DFT results

| Crystal | Case | Functional | Remark | Result |
|---|---|---|---|---|
| CHC(O)CCO* on Ir(100) | - | r²SCAN+rVV10//rev-vdW-DF2 | the same calculation in rev-vdW-DF2 missed its lab check | formation energy (against CH4(g), H2O(g) and H2(g)) 5.43 eV |
| CH3CH(CH2)NCCH3 adsorbed on the Co/Si-terminated CoSi2(110) surface | - | r²SCAN+rVV10//rev-vdW-DF2 | the same calculation in rev-vdW-DF2 missed its lab check | formation energy (against CH4(g), NH3(g) and H2(g)) 3.93 eV |
| carbon at an interstitial site near the interface of nitrided SiO2 with the polar basal faces of 4H-SiC | 0.6 Å into the amorphous SiO2 from interface 2, the C face, (000-1), of 4H-SiC against nitrided SiO2, bonded to 1 N + 1 O + 1 Si at charge +2, bonded to 1 N + 1 O + 2 Si at charge -2, Fermi level at the VBM of 4H-SiC, against graphite | hybrid DFT (HSE06) | one site in one model; its depth differs with its charge; not checked against measurements | formation energy (charge +1) 3.16 eV |
| SiH2I adsorbed on Si-terminated IrSi(011) (axes b < a < c) precovered with 5.1 F per nm² | supercell area of 1.57 nm² | r²SCAN+rVV10//rev-vdW-DF2 | the same calculation in rev-vdW-DF2 missed its lab check on clean surfaces; a bond is so stretched that an adsorbate may be little more than its pieces; an adsorbed state may be short-lived | formation energy (against SiH4(g), HI(g) and H2(g)) -3.18 eV |
| CH3CHI adsorbed on Rh(111) precovered with 2.5 Me-amd per nm² | 1.57 nm² cell, Me-amd: N,N'-dimethylacetamidinate | r²SCAN+rVV10//rev-vdW-DF2 | the same calculation in rev-vdW-DF2 missed its lab check on clean surfaces; the slab's lower magnetic state isn't used | formation energy (against CH4(g), HI(g) and H2(g)) 1.08 eV |
| interstitial chlorine in amorphous indium gallium zinc oxide (In:Ga:Zn = 10:1:1) | for EF at the CB minimum and ½Cl2 as the reservoir, at the position where Cl settles at charge -1 as chloride, with bond distances to In of 2.64, 2.72 and 2.94 Å | HSE06 (relaxed in HSE06) | a learned potential made the glass; not checked against measurements; one site in one model; includes a lasting rearrangement of the glass | formation energy (charge -1) -0.70 eV |
| SiH3SiH2 adsorbed on Si-terminated tetragonal WSi2(112) precovered with 4.8 CH3 per nm² | supercell area of 1.24 nm² | optB88-vdW//rev-vdW-DF2 | the same calculation in rev-vdW-DF2 missed its lab check on clean surfaces; the layer rearranges into a higher form than its reference, and a lower one may exist | formation energy (against SiH4(g) and H2(g)) 0.38 eV; change in adsorption energy from the clean surface (positive if weaker) 1.35 eV |
| CH2CH2OH on ruthenium(0001) with a chd precoverage of 1.9 per nm² | 1.59 nm² cell, chd: 1,3-cyclohexadiene | optB88-vdW//rev-vdW-DF2 | the same calculation in rev-vdW-DF2 missed its lab check on clean surfaces | formation energy (against CH4(g), H2O(g) and H2(g)) 1.38 eV |